HfV3N4 [Pm-3m] was studied in DFT (LDA) (remark: doubtful: it includes the strain energy of another functional's geometry), where its E_mix (ref. HfN and VN, both Fm-3m) equals 83.27 meV per atom.